Calculated properties

| Formula | Space group | System | Method | Remark | Highest zone-center phonon frequency [cm-1] |
|---|---|---|---|---|---|
| L12 TiAl3 | #221 | ε_biax = +0.5% in the (001) plane | PET-MAD-S 1.6 (machine-learned potential) | without LO-TO splitting | 362 |
| Rh2CoAl3 | P4/mmm | - | PET-OMat-S (machine-learned potential) | without LO-TO splitting | 384 |